HSE06 run on tetragonal K₂WOCl₅ (I4mm, no. 107) finished: calculated min. direct gap = 2.78 eV
HSE06 run on hexagonal Nd₃FeGaS₇ (P6₃, no. 173) (remark: 4f levels left out) finished: calculated min. direct gap = 2.84 eV
HSE06 run on monoclinic Tl₂ZrSe₃ (P2₁/m, no. 11) finished: calculated min. direct gap = 0.87 eV, bandgap calculated with spin–orbit coupling (SOC) = 0.80 eV, calculated lowest direct energy gap with spin–orbit effects = 0.83 eV
HSE06 run on KLi2NpBr6 (R3) finished: calculated min. direct gap = 3.84 eV
HSE06 run on orthorhombic AgIrF₇ (Pnma, no. 62) finished: calculated min. direct gap = 1.57 eV
HSE06 run on monoclinic Nb₂PtS₅ (C2/m, no. 12) finished: calculated min. direct gap = 0.32 eV, bandgap calculated with spin–orbit coupling (SOC) = 0.17 eV, calculated lowest direct energy gap with spin–orbit effects = 0.32 eV
HSE06 run on trigonal NaSrCeF₆ (P3, no. 143) finished: calculated min. direct gap = 4.84 eV
HSE06 run on monoclinic ordered Li₂Hf₀.₅Ti₀.₅O₃ (C2, no. 5) finished: calculated min. direct gap = 5.15 eV, bandgap calculated with spin–orbit coupling (SOC) = 5.07 eV, calculated lowest direct energy gap with spin–orbit effects = 5.14 eV
HSE06 run on WO3 (P21/c) finished: calculated min. direct gap = 2.91 eV, bandgap calculated with spin–orbit coupling (SOC) = 2.81 eV, calculated lowest direct energy gap with spin–orbit effects = 2.89 eV; vs experimental value: WO3 (monoclinic, P21/c): band gap = 2.8 eV; WO3 (phase not stated): band gap = 2.7 eV (indirect, approximate)
HSE06 run on tetragonal RbAg₂PO₄ (I4̄2m, no. 121) finished: calculated min. direct gap = 3.63 eV, bandgap calculated with spin–orbit coupling (SOC) = 2.65 eV
r2SCAN run on hexagonal NaBrF₂ (P6₃/mmc, no. 194) finished: calculated min. direct gap = 1.97 eV
r2SCAN+rVV10 run on monoclinic KCaBeBr₅ (C2/c, no. 15) finished: calculated min. direct gap = 5.27 eV
HSE06 run on monoclinic C₇H₇BO₃ (Cc, no. 9) finished: calculated min. direct gap = 3.74 eV, bandgap calculated with spin–orbit coupling (SOC) = 3.71 eV
HSE06 run on LiFeV(PO4)2(OH)2 (P1) finished: calculated min. direct gap = 3.16 eV
HSE06 run on orthorhombic SrAg₂PbF₈ (Pmmm, no. 47) finished: calculated min. direct gap = 1.05 eV, bandgap calculated with spin–orbit coupling (SOC) = 0.99 eV, calculated lowest direct energy gap with spin–orbit effects = 1.01 eV
HSE06 run on monoclinic Ca₂SbBr (C2/c, no. 15) finished: calculated min. direct gap = 1.66 eV, bandgap calculated with spin–orbit coupling (SOC) = 1.58 eV, calculated lowest direct energy gap with spin–orbit effects = 1.58 eV
HSE06 run on rhombohedral Sr₂Pd₃O₈ (R3̄m, no. 166) finished: calculated min. direct gap = 2.46 eV, bandgap calculated with spin–orbit coupling (SOC) = 2.35 eV
HSE06 run on cubic UOS (P2₁3, no. 198) finished: calculated min. direct gap = 2.35 eV
HSE06 run on triclinic C₄H₈N₄O₂ (P1̄, no. 2) finished: calculated min. direct gap = 4.90 eV, bandgap calculated with spin–orbit coupling (SOC) = 4.90 eV
r2SCAN run on monoclinic Ca₂H₃B₅O₁₁ (C2, no. 5) finished: calculated min. direct gap = 6.37 eV
HSE06 run on monoclinic BaMn(PO₄)F₂ (P2₁/c, no. 14) finished: calculated min. direct gap = 3.32 eV
r2SCAN run on hexagonal La₃NpO₆Cl₃ (P6₃/m, no. 176) finished: calculated min. direct gap = 1.42 eV, bandgap calculated with spin–orbit coupling (SOC) = 1.29 eV
r2SCAN run on trigonal GdTbO₂S (P3m1, no. 156) (remark: 4f levels left out) finished: calculated min. direct gap = 3.47 eV
HSE06 run on tetragonal Rb₂BaOs₂O₇ (I4/mmm, no. 139) finished: calculated min. direct gap = 2.27 eV